First-principles data

Within r²SCAN+U, CaMgCrO4F [C2/c] is found to have a distance to the next valence band of its spin of 2.09 eV.

Within r²SCAN+U, FeVO3 [P21/c] is found to have a distance to the next valence band of its spin of 0.00 eV.

Within r²SCAN+rVV10, LiPuSnCl6 [P-31c] is found to have a distance to the next valence band of its spin of 0.00 eV and a distance to the valence top of the other spin of 0.96 eV.

LaGdO2Te [I4mm] was studied in DFT-r2SCAN, where its distance to the next valence band of its spin equals 0.04 eV.

RbNa2PtF8 [P2/m] was studied in DFT-r2SCAN, where its distance to the next valence band of its spin equals 0.00 eV.

NaCrW2O8 [P2/c] was studied in r²SCAN+U, where its distance to the next valence band of its spin equals 0.00 eV.

Within r²SCAN+U, Li4CrTaO6 [C2] is found to have a distance to the next valence band of its spin of 0.01 eV.

Ra2AcOsO6 [Fm-3m] was studied in DFT-r2SCAN, where its distance to the next valence band of its spin equals 0.28 eV.

Within DFT-r2SCAN, K4Cm2(CO3)3F4 [C2] is found to have a distance to the next valence band of its spin of 0.38 eV.

CaLa2Cu2O6 [I4/mmm] was studied in DFT-r2SCAN, where its distance to the next valence band of its spin equals 0.00 eV.

GeVO4 [I41md] was studied in r²SCAN+U, where its distance to the next valence band of its spin equals 0.04 eV.

BeMnGa4Se8 [P-4] was studied in DFT-r2SCAN, where its distance to the next valence band of its spin equals 0.00 eV.

KFeNp2S4 [Cmcm] was studied in DFT-r2SCAN, where its distance to the next valence band of its spin equals 0.00 eV.

Within r²SCAN+U, Cs2Mn(SO4)F3 [P21/c] is found to have a distance to the next valence band of its spin of 0.34 eV.

Within r²SCAN+rVV10, Cu2(NO3)4·5H2O [C2/c] is found to have a distance to the next valence band of its spin of 0.00 eV.

Within DFT-r2SCAN, Zn4MnS5 [Cm] is found to have a distance to the next valence band of its spin of 0.01 eV.

Within r²SCAN+rVV10, K2NpSbTe4 [P2/m] is found to have a distance to the next valence band of its spin of 0.07 eV.

K4Y3PuSe8 [R-3m] was studied in r²SCAN+rVV10, where its distance to the next valence band of its spin equals 0.02 eV and its distance to the valence top of the other spin equals 0.95 eV.

Within r²SCAN+U, Na6NiCl8 [Fm-3m] is found to have a distance to the next valence band of its spin of 0.02 eV.

CaFe3N3 [P2_1/m] was studied in DFT-r2SCAN, where its distance to the next valence band of its spin equals 0.01 eV.

Li4CrNbW2O12 [P1] was studied in r²SCAN+U, where its distance to the next valence band of its spin equals 0.04 eV.

Within r²SCAN+U, Ba2NdMoO6 [C2/m] is found to have a distance to the next valence band of its spin of 1.67 eV.

ScTi2VO6 [P1] was studied in r²SCAN+U, where its distance to the next valence band of its spin equals 0.12 eV.

GaGeMoO6 [P4_2nm] was studied in r²SCAN+U, where its distance to the next valence band of its spin equals 0.32 eV.

AgCu2F5 [Cmcm] was studied in DFT-r2SCAN, where its distance to the next valence band of its spin equals 0.00 eV.

SrV13O18 [P1] was studied in r²SCAN+U, where its distance to the next valence band of its spin equals 0.01 eV.

Na2Sc2NpSe6 [C2/m] was studied in r²SCAN+rVV10, where its distance to the next valence band of its spin equals 0.02 eV.

Cs2TcBr5Cl [I4mm] was studied in r²SCAN+rVV10, where its distance to the next valence band of its spin equals 0.00 eV.

C6H6Cl2CuN4 [P21] was studied in r²SCAN+rVV10, where its distance to the next valence band of its spin equals 0.00 eV.

CdPuF5 [C2/c] was studied in DFT-r2SCAN, where its distance to the next valence band of its spin equals 0.00 eV.

CoRh2O4 [Fd-3m] was studied in r²SCAN+U, where its distance to the next valence band of its spin equals 0.00 eV.

Rb2MnZr3S8 [R3m] was studied in r²SCAN+rVV10, where its distance to the next valence band of its spin equals 0.18 eV.